First-principles data

At the DFT (r2SCAN) level, Mg8Ir2Ag in C2/m shows an unscreened free-carrier plasma energy ħω_p of 4.78 eV, a smallest eigenvalue of the unscreened plasma frequency tensor of 4.44 eV, a position of the lowest plasmon resonance of 12.77 eV, a plasmonic figure of merit −ε′/ε″ at 633 nm of 0.28, a solar absorptance of an opaque sample of 34 % and a visible light transmission (VLT) through a 10 nm film of 23 %.
According to DFT (r2SCAN), Mg5InSn2 in Immm has an unscreened free-carrier plasma energy ħω_p of 6.19 eV, a smallest eigenvalue of the unscreened plasma frequency tensor of 5.23 eV, a position of the lowest plasmon resonance of 11.94 eV, a plasmonic figure of merit −ε′/ε″ at 633 nm of 0.70, a solar absorptance of an opaque sample of 24 % and a visible light transmission (VLT) through a 10 nm film of 16 %.
At the DFT (r2SCAN) level, YSc2Ni2 in P4/mbm shows an unscreened free-carrier plasma energy ħω_p of 2.62 eV, a smallest eigenvalue of the unscreened plasma frequency tensor of 2.20 eV, a position of the lowest plasmon resonance of 12.32 eV, a plasmonic figure of merit −ε′/ε″ at 633 nm of 0.27, a solar absorptance of an opaque sample of 40 % and a visible light transmission (VLT) through a 10 nm film of 25 %.
At the DFT (r2SCAN) level, Pr2Ni7P4 in Pmn21 shows an unscreened free-carrier plasma energy ħω_p of 1.96 eV, a smallest eigenvalue of the unscreened plasma frequency tensor of 1.39 eV, a position of the lowest plasmon resonance of 17.30 eV, a solar absorptance of an opaque sample of 46 %, a visible light transmission (VLT) through a 10 nm film of 32 % and a spectral width of the indefinite-permittivity range of 0.00 eV.
At the DFT (r2SCAN) level, Ga2Al3 in R-3m shows an unscreened free-carrier plasma energy ħω_p of 12.07 eV, a smallest eigenvalue of the unscreened plasma frequency tensor of 11.83 eV, a position of the lowest plasmon resonance of 14.88 eV, a plasmonic figure of merit −ε′/ε″ at 633 nm of 2.8, a solar absorptance of an opaque sample of 7 % and a visible light transmission (VLT) through a 10 nm film of 7 %.
According to DFT (r2SCAN), La3Rh2Zn2Si4 in Immm has an unscreened free-carrier plasma energy ħω_p of 3.46 eV, a smallest eigenvalue of the unscreened plasma frequency tensor of 3.02 eV, a position of the lowest plasmon resonance of 14.14 eV, a solar absorptance of an opaque sample of 46 %, a visible light transmission (VLT) through a 10 nm film of 24 % and a spectral width of the indefinite-permittivity range of 0.00 eV.
According to DFT (r2SCAN), NdPtSn in P-62m has an unscreened free-carrier plasma energy ħω_p of 2.53 eV, a smallest eigenvalue of the unscreened plasma frequency tensor of 2.01 eV, a position of the lowest plasmon resonance of 13.76 eV, a solar absorptance of an opaque sample of 48 %, a visible light transmission (VLT) through a 10 nm film of 23 % and a spectral width of the indefinite-permittivity range of 0.00 eV.
According to DFT (r2SCAN), CaMg in Pm-3m has an unscreened free-carrier plasma energy ħω_p of 5.99 eV, a position of the lowest plasmon resonance of 9.74 eV, a plasmonic figure of merit −ε′/ε″ at 633 nm of 0.69, a solar absorptance of an opaque sample of 30 %, a visible light transmission (VLT) through a 10 nm film of 42 % and a mean imaginary part of the interband dielectric function from 800 to 2500 nm of 7.1.